Compound	Symmetry	Case	Theory	Remark	Result
Ba4BiTeO	Cmcm	-	HSE12s	-	density of states within about 0.4 eV of the Fermi level 0.619 states/eV per atom
hexagonal RuSnPb$_7$	P-6	-	MACE-MPA-0 (machine-learned potential)	-	volume 29 Å³ per atom
monoclinic NiV$_2$O$_6$	C2/c	(001)-oriented surface, film thickness 8.0 Å	PBEsol	-	surface energy 0.8 J/m²
tetragonal Sr$_2$Ir$_3$AgGa$_4$	P-4m2	neutral Ir vacancy defect (4-fold site), pure-element reservoirs, 30-atom supercell	HSE06	doubtful: it includes the strain energy of another functional's geometry	formation energy 1.1 eV
rhombohedral Co$_3$Al$_3$Si	R-3m	As incorporated on the Si sublattice, site fraction 1/4	PBEsol	doubtful	net spin moment of the cell 2.842 μB
monoclinic Tl$_5$F$_3$Br$_2$	C2/m	-	PET-MAD-S 1.6 (machine-learned potential)	-	bulk modulus 10 GPa
hexagonal NbB$_2$	P6$_3$/mmc	-	LDA	-	density of states within about 0.4 eV of the Fermi level 0.127 states/eV per atom
trigonal K$_2$NaAg$_3$C$_6$N$_6$	P-31m	neutral Na on the Ag site, 36 atoms/cell	PBEsol	-	computed widest gap near the Fermi level 2.397 eV; computed gap between filled and empty levels 2.397 eV
tetragonal Sc$_2$NiAg	P4/mmm	neutral Sc vacancy defect, 32 atoms/cell	PBEsol	-	density of states within about 0.4 eV of the Fermi level 0.736 states/eV per atom
tetragonal In$_3$AlAs$_3$P	P4/mmm	-	r²SCAN	-	volume 21 Å³ per atom
orthorhombic FePtCu	Imm2	(010)-oriented surface, film thickness 9.1 Å	HISS	-	density of states within about 0.2 eV of the Fermi level 0.265 states/eV per atom; spin polarisation near the Fermi level -14.75 %; largest spin moment on one atom 3.582 μB
tetragonal YFe$_2$GeP	I4mm	-	SevenNet-0 (machine-learned potential)	without LO-TO splitting	highest zone-center phonon frequency 353 cm⁻¹